{"compound": "Au4 In2 Mg1", "space_group": "I4/mmm, No. 139", "method": "HSE", "average volume per atom [Å3/atom]": 20.1}